Calculated properties

| Formula | Case | Theory | Remark | Result |
|---|---|---|---|---|
| isolated slab with 6 metal-atom layers built from bulk ferroelectric Pca21 ZrO2 in the (001) orientation | polar axis c, with 1 × (O²⁻ added on the positive face and O²⁻ taken off on the negative face) per 27 Å² cell, faces named by its polarization as cut | r2SCAN+rVV10 | not checked against measurements; the film left that phase as it relaxed, and what it became depends on the search | relaxation of the metal-layer spacing d_1,2 compared with the bulk crystal (first layer on the positive side of the polarization) 4.7 %; relaxation of the metal-layer spacing d_2,3 compared with the bulk crystal (first layer on the positive side of the polarization) 4.3 %; relaxation of the metal-layer spacing d_3,4 compared with the bulk crystal (first layer on the positive side of the polarization) 4.1 %; relaxation of the metal-layer spacing d_4,5 compared with the bulk crystal (first layer on the positive side of the polarization) 4.3 % |
| isolated slab with 8 metal-atom layers built from bulk ferroelectric Pca21 HfO2 in the (011) orientation | polar axis [001], no adsorbates | r2SCAN+rVV10 | this method missed its lab check; it may have no barrier to the lower form; only metastable | relaxation of the metal-layer spacing d_1,2 compared with the bulk crystal (first layer on the positive side of the polarization) -24.8 %; relaxation of the metal-layer spacing d_2,3 compared with the bulk crystal (first layer on the positive side of the polarization) 13.9 %; relaxation of the metal-layer spacing d_3,4 compared with the bulk crystal (first layer on the positive side of the polarization) -4.2 %; relaxation of the metal-layer spacing d_4,5 compared with the bulk crystal (first layer on the positive side of the polarization) 14.7 %; relaxation of the metal-layer spacing d_5,6 compared with the bulk crystal (first layer on the positive side of the polarization) -16.7 %; relaxation of the metal-layer spacing d_6,7 compared with the bulk crystal (first layer on the positive side of the polarization) 15.1 % |
| isolated slab with 8 metal-atom layers built from bulk ferroelectric Pca21 Hf0.5Zr0.5O2 in the (101) orientation | polar axis: c, cation order: alternating Hf/Zr planes, biaxial strain: -3%, adsorbates: none | r2SCAN+rVV10 | this method missed its lab check; it may have no barrier to the lower form; only metastable | relaxation of the metal-layer spacing d_1,2 compared with the bulk crystal (first layer on the positive side of the polarization) 0.1 %; relaxation of the metal-layer spacing d_2,3 compared with the bulk crystal (first layer on the positive side of the polarization) -3.4 %; relaxation of the metal-layer spacing d_3,4 compared with the bulk crystal (first layer on the positive side of the polarization) -2.6 %; relaxation of the metal-layer spacing d_4,5 compared with the bulk crystal (first layer on the positive side of the polarization) 3.6 %; relaxation of the metal-layer spacing d_5,6 compared with the bulk crystal (first layer on the positive side of the polarization) 5.5 %; relaxation of the metal-layer spacing d_6,7 compared with the bulk crystal (first layer on the positive side of the polarization) 5.2 % |
| unsupported (11-20) slab of corundum-type α-Ga2O3 (space group R-3c) containing 10 cation layers | bare slab, Miller indices for a 5.0 × 5.0 × 13.4 Å cell | r2SCAN+rVV10 | this method missed its lab check | expansion (+) or contraction (−) of the 1–2 cation layer spacing relative to bulk (numbering starts at the outermost layer, both faces averaged) 3.3 %; expansion (+) or contraction (−) of the 2–3 cation layer spacing relative to bulk (numbering starts at the outermost layer, both faces averaged) 0.1 %; expansion (+) or contraction (−) of the 3–4 cation layer spacing relative to bulk (numbering starts at the outermost layer, both faces averaged) 0.0 %; expansion (+) or contraction (−) of the 4–5 cation layer spacing relative to bulk (numbering starts at the outermost layer, both faces averaged) -0.1 %; expansion (+) or contraction (−) of the 5–6 cation layer spacing relative to bulk (numbering starts at the outermost layer, both faces averaged) -0.1 % |